Calculated properties

When the decomposition of surface-bound Ta(CO)2 to surface-bound Ta(CO) and CO on silicon-terminated TaSi2(10-12) is calculated with harmonic transition-state theory on rev-vdW-DF2 (remark: this method missed its lab check on barriers; the surface itself rearranges; the barrier may be too low, as DFT didn't follow the whole path), the log10 kb (s⁻¹ per site, unit coverages) at 300 °C is 7.2.

When dissociation of H from adsorbed AlH3(N(CH3)3), leaving AlH2(N(CH3)3)* with H* also adsorbed, at Co(0001) is calculated with harmonic transition-state theory on RPBE//rev-vdW-DF2 (remark: it probably has a faster way to split), the log10 kb (s⁻¹ per site, unit coverages) at 300 °C is 11.9 and the base-10 logarithm of the reactive sticking coefficient at 300 °C is 0.0.

When *AlI2 + *CoCl2 → *AlClI2 + *CoCl on the mixed Al/Co-terminated CoAl(110) surface is calculated with harmonic transition-state theory on r2SCAN+rVV10//rev-vdW-DF2 (remark: the same calculation in rev-vdW-DF2 missed its lab check on barriers; an adsorbate has partly split; the energy of spin polarization is rev-vdW-DF2's; the program warned about an electronic state; close to its periodic image, so may depend on the cell's size; may be too high, as its change with spin is borrowed; only an estimate, as no saddle converged; the slab's lower magnetic state isn't used; further bonds break past the saddle), the log10 kb (s⁻¹ per site, unit coverages) at 300 °C is 7.3.

When Mo(CH3)Cl4* + H* → MoCl4* + CH4* on Mo(110) is calculated with harmonic transition-state theory on RPBE//rev-vdW-DF2 (remark: the path may rise further; only an estimate, as no saddle converged; a reactant or product has no intact minimum; further bonds break past the saddle), the log10 kb (s⁻¹ per site, unit coverages) at 300 °C is -2.3.

When the dissociation of adsorbed WO(OH)Cl2 into adsorbed WO2Cl2 and H on W(110) is calculated with harmonic transition-state theory on RPBE//rev-vdW-DF2 (remark: a pose with a barely broken bond is lower), the log10 kb (s⁻¹ per site, unit coverages) at 300 °C is 2.3.

When HCOOH* → CHOH* + O* on EtCp-precovered Ru(0001) (1.3 EtCp/nm²) (supercell area of 1.59 nm²) is calculated with harmonic transition-state theory on RPBE//rev-vdW-DF2 (remark: an adsorbed state may be short-lived), the log10 kb (s⁻¹ per site, unit coverages) at 300 °C is 3.5.

We ran harmonic transition-state theory on RPBE//rev-vdW-DF2 on RhH(PF3)3(ads) → RhH(PF3)2(ads) + PF3(ads) on Rh(111) (remark: a bond is so stretched that an adsorbate may be little more than its pieces; a ligand is bound by another atom than usual; no saddle was found on the path) and found that its log10 kb (s⁻¹ per site, unit coverages) at 300 °C is 7.5.

We ran harmonic transition-state theory on RPBE//rev-vdW-DF2 on the reaction SiH3F* → SiH2F* + H* on Ni/Si-terminated NiSi(111) (remark: no saddle was found on the path) and found that its log10 kb (s⁻¹ per site, unit coverages) at 300 °C is 1.3 and its base-10 logarithm of the reactive sticking coefficient at 300 °C is -5.6.

When the dissociation of adsorbed SiCl2I2 into adsorbed SiClI2 and Cl on Si/Ti-terminated C54 TiSi2(131) (a < b < c setting) is calculated with harmonic transition-state theory on optB88-vdW//rev-vdW-DF2 (remark: the same calculation in rev-vdW-DF2 missed its lab check on barriers; it probably has a faster way to split), the log10 kb (s⁻¹ per site, unit coverages) at 300 °C is -0.1 and the base-10 logarithm of the reactive sticking coefficient at 300 °C is 0.0.

When the elementary step Ta(C2H5)Cl4(ads) + H(ads) → TaCl4(ads) + C2H6(ads) on the Al-terminated (110) surface of Al3Ta is calculated with harmonic transition-state theory on RPBE//rev-vdW-DF2 (remark: the program warned about an electronic state), the log10 kb (s⁻¹ per site, unit coverages) at 300 °C is -6.7.

We ran harmonic transition-state theory on RPBE//rev-vdW-DF2 on the reaction C2H6* → C2H5* + H* on Co/Si-terminated CoSi(100) and found that its log10 kb (s⁻¹ per site, unit coverages) at 300 °C is 9.5 and its base-10 logarithm of the reactive sticking coefficient at 300 °C is -10.7.

We ran harmonic transition-state theory on rev-vdW-DF2 on CN* → C* + N* on the Si-terminated (111) surface of NiSi2 (remark: this method missed its lab check on barriers; the surface itself rearranges; a lower minimum than the products' lies just after the saddle; a much lower path may exist) and found that its log10 kb (s⁻¹ per site, unit coverages) at 300 °C is 5.8.

We ran harmonic transition-state theory on optB88-vdW//rev-vdW-DF2 on the reaction CuCl* + Zn* → ZnCl* + Cu* on Cu(111) (remark: the same calculation in rev-vdW-DF2 missed its lab check on barriers; the saddle is only one stage's, and another may be higher; DFT didn't follow the whole path) and found that its log10 kb (s⁻¹ per site, unit coverages) at 300 °C is 11.8.

We ran harmonic transition-state theory on RPBE//rev-vdW-DF2 on the reaction of adsorbed MoBr4 with adsorbed Si to form adsorbed MoBr3 and adsorbed SiBr on the Si-terminated (112) surface of MoSi2 in the tetragonal structure (remark: the surface itself rearranges; a lower path, on which other bonds change too, may exist) and found that its log10 kb (s⁻¹ per site, unit coverages) at 300 °C is -10.2.

When the reaction AlH(CH3)2F* + RhF5* → Rh(CH3)F5* + AlH(CH3)F* on Al/Rh-terminated RhAl(110) is calculated with harmonic transition-state theory on rev-vdW-DF2 (remark: this method missed its lab check on barriers; only an estimate, as no saddle converged), the log10 kb (s⁻¹ per site, unit coverages) at 300 °C is 11.7.

When the reaction SiCl2F2* → SiCl2F* + F* on Si-terminated IrSi(011) (axes b < a < c) is calculated with harmonic transition-state theory on RPBE//rev-vdW-DF2 (remark: further bonds break past the saddle), the log10 kb (s⁻¹ per site, unit coverages) at 300 °C is -6.6 and the base-10 logarithm of the reactive sticking coefficient at 300 °C is -15.5.

When the decomposition of adsorbed Al(Me-amd)I2 into adsorbed Al(Me-amd)I and one iodine adatom on the Al/Ni-terminated (110) surface of NiAl (Me-amd: N,N'-dimethylacetamidinate) is calculated with harmonic transition-state theory on rev-vdW-DF2 (remark: this method missed its lab check on barriers; an earlier saddle may be higher), the log10 kb (s⁻¹ per site, unit coverages) at 300 °C is 8.4 and the base-10 logarithm of the reactive sticking coefficient at 300 °C is 0.0.

We ran harmonic transition-state theory on optB88-vdW//rev-vdW-DF2 on dissociation of adsorbed Al(CH3)2I into adsorbed Al(CH3)2 and an adsorbed I atom on Al-terminated γ-TiAl(110) (remark: the same calculation in rev-vdW-DF2 missed its lab check on barriers; no saddle, as the path falls straight to the products; a reactant or product has no intact minimum; further bonds break past the saddle) and found that its log10 kb (s⁻¹ per site, unit coverages) at 300 °C is 12.2.

We ran harmonic transition-state theory on rev-vdW-DF2 on the decomposition of surface-bound SiIN(CH3)2 to surface-bound N(CH3)2 and SiI on silicon-terminated NbSi2(10-12) (remark: this method missed its lab check on barriers; a pose with a barely broken bond is lower) and found that its log10 kb (s⁻¹ per site, unit coverages) at 300 °C is 7.0.

When the dissociation of adsorbed AlClI3 into adsorbed AlClI2 and I on the Al/Ir-terminated IrAl(110) surface is calculated with harmonic transition-state theory on optB88-vdW//rev-vdW-DF2 (remark: the same calculation in rev-vdW-DF2 missed its lab check on barriers; the saddle has no imaginary mode on a rigid slab; further bonds break past the saddle), the log10 kb (s⁻¹ per site, unit coverages) at 300 °C is 7.1.

We ran harmonic transition-state theory on rev-vdW-DF2 on I loss from SiHI2* to give SiHI* and I* on the Si-terminated (210) facet of TiSi (axis convention b < c < a) (remark: this method missed its lab check on barriers; the path may not begin at the reactant's pose) and found that its log10 kb (s⁻¹ per site, unit coverages) at 300 °C is 11.0.

We ran harmonic transition-state theory on RPBE//rev-vdW-DF2 on the elementary step Si3H8(ads) + I(ads) → SiH3SiH2SiH2(ads) + HI(ads) on the Si-terminated (110) surface of Mo3Si (remark: an adsorbate has partly split) and found that its log10 kb (s⁻¹ per site, unit coverages) at 300 °C is 8.3.

When the reaction RuO3(OH)* → RuO4* + H* on Al-terminated RuAl(100) is calculated with harmonic transition-state theory on r2SCAN+rVV10//rev-vdW-DF2 (remark: the same calculation in rev-vdW-DF2 missed its lab check on barriers; the surface itself rearranges), the log10 kb (s⁻¹ per site, unit coverages) at 300 °C is 5.1.

When SiCl2I2* → SiClI2* + Cl* on Ru/Si-terminated RuSi(110) with the CsCl structure is calculated with harmonic transition-state theory on RPBE//rev-vdW-DF2 (remark: the path may rise further; it probably has a faster way to split; only an estimate, as no saddle converged; further bonds break past the saddle), the log10 kb (s⁻¹ per site, unit coverages) at 300 °C is 2.5 and the base-10 logarithm of the reactive sticking coefficient at 300 °C is -8.5.

When the reaction Ti(N(CH3)2)Cl* → Ti(N(CH3)2)* + Cl* on Al-terminated Al3Ti(110) is calculated with harmonic transition-state theory on r2SCAN+rVV10//rev-vdW-DF2 (remark: the same calculation in rev-vdW-DF2 missed its lab check on barriers; the program warned about an electronic state), the log10 kb (s⁻¹ per site, unit coverages) at 300 °C is 12.5.

When the reaction HF* → F* + H* on Ir(211) precovered with 14.6 F per nm² (1.09 nm² cell) is calculated with harmonic transition-state theory on optB88-vdW//rev-vdW-DF2 (remark: the same calculation in rev-vdW-DF2 missed its lab check on clean surfaces' barriers; the layer rearranges into a higher form than its reference, and a lower one may exist; the layer has a lower arrangement that the search missed; only an estimate, as no saddle converged), the log10 kb (s⁻¹ per site, unit coverages) at 300 °C is 8.9.

When the reaction CHCCHC* → CHCCC* + H* on Al-terminated θ-CuAl2(001) is calculated with harmonic transition-state theory on r2SCAN+rVV10//rev-vdW-DF2 (remark: the same calculation in rev-vdW-DF2 missed its lab check on barriers), the log10 kb (s⁻¹ per site, unit coverages) at 300 °C is 3.8.

When the decomposition of surface-bound Co(CH2CHCH2)(CO)3 to surface-bound Co(CH2CHCH2)(CO)2 and CO on silicon-terminated CoSi2(111) is calculated with harmonic transition-state theory on RPBE//rev-vdW-DF2, the log10 kb (s⁻¹ per site, unit coverages) at 300 °C is -2.9 and the base-10 logarithm of the reactive sticking coefficient at 300 °C is -16.4.

When HN(CH3)2 ligand loss from Mo(HN(CH3)2)(NH)* to give Mo(NH)* and HN(CH3)2* on the Mo/N-terminated β-Mo2N(001) surface is calculated with harmonic transition-state theory on optB88-vdW//rev-vdW-DF2 (remark: the same calculation in rev-vdW-DF2 missed its lab check on barriers; the program warned about an electronic state), the log10 kb (s⁻¹ per site, unit coverages) at 300 °C is 4.8.

We ran harmonic transition-state theory on RPBE//rev-vdW-DF2 on the reaction BC* → B* + C* on Si-terminated tetragonal WSi2(112) (remark: an adsorbed atom has sunk below the surface; the surface itself rearranges) and found that its log10 kb (s⁻¹ per site, unit coverages) at 300 °C is 5.3.

When the surface step N2H4* + I* → NH2NH* + HI* on the N/Ti-terminated (100) face of TiN is calculated with harmonic transition-state theory on r2SCAN+rVV10//rev-vdW-DF2 (remark: the same calculation in rev-vdW-DF2 missed its lab check on barriers), the log10 kb (s⁻¹ per site, unit coverages) at 300 °C is 13.0.

When the reaction HCl* → Cl* + H* on Sc/Si-terminated ScSi(010) (axes c < a < b) is calculated with harmonic transition-state theory on rev-vdW-DF2 (remark: this method missed its lab check on barriers; the program warned about an electronic state; probably too high; no saddle, as the path falls straight to the products; a reactant or product has no intact minimum), the log10 kb (s⁻¹ per site, unit coverages) at 300 °C is -6.8.